Calculated properties

DFT-r2SCAN predicts that In2TaTi (P4/mmm) has a formation energy of -0.06 eV/atom.

TM gives RbCsGeF4Br2 (I-4m2) a formation energy of -2.32 eV/atom.

DFT-PBEsol gives Mg4TiSiO8 (F-43m) a formation energy of -2.93 eV/atom.

DFT-r2SCAN gives MoReTaP3 (Cm) a formation energy of -0.63 eV/atom.

PET-OMAD-S (machine-learned potential) predicts that Hg4PbSeTe4 (R3m) has a formation energy of -0.13 eV/atom.

DFT-r2SCAN gives PdNi2W3Ti6 (Immm) a formation energy of -0.20 eV/atom.

RPA@r2SCAN predicts that Cr3MoRu2 (R-3m) has a formation energy of 0.16 eV/atom.

BEEF-vdW predicts that MoVGe4 (C2/m) has a formation energy of -0.09 eV/atom.